Simulation summary

[ωB97M-V/SMD//B3LYP-D4] oxidation of the Si–Si bond in the silicon cluster model Si(SiH3)F2-SiH3 by HO2⁻ in aqueous solution, with 3 extra water molecules treated explicitly, 1 mol L⁻¹ etchant, oxidation via a multistep mechanism (remark: this method missed its lab check): Gibbs energy of the fourth transition state relative to the separated reactants (Si-O forms, Si-Si breaks, O-O breaks and H transfer, 25 °C) = -18.5 kJ/mol, G(product complex) − G(separated reactants) at 25 °C = -597.1 kJ mol⁻¹
[r2SCAN + Boltzmann transport with a constant mean free path] post-perovskite NaIrO3, at the r2SCAN equilibrium geometry, lattice constants ordered a < c < b (remark: this method missed its lab check; so anisotropic that a polycrystal's value can lie far from the mean; numerically unsure, as it hardly conducts in one direction): apparent Hall density at T = 295 K based on the magnitude of the average RH = 2.44 ×10²² cm⁻³